Task: estimate the mBJ result for ordered Si0.5Ge2.5N4 (Pm).
Answer: effective mass of electrons 0.33 m0